The recoil ejection of OH from the surface of hydroxylated ($\bar{1}$11) surface of monoclinic HfO$_{2}$, with 2.3 terminal and 2.3 bridging OH per nm² (whole OH group kicked along the outward surface normal, 2 O–Hf bonds to the surface, group's O atom 1.22 Å below the topmost atom, 1.31 nm² cell, 0 K) was studied in RPBE on r2SCAN geometries (remark: not checked against measurements), where its ΔE for removal of neutral OH to infinity (all atoms frozen) equals 6.09 eV. zinc blende GaN with Li on 16.7% of the cation sites and Nb on 16.7% of the cation sites (stress-free, one quasi-random Ga32Li8Nb8N48 cell) was studied in r2SCAN+rVV10, where its crystal volume per cation-sublattice site equals 23.65 Å3.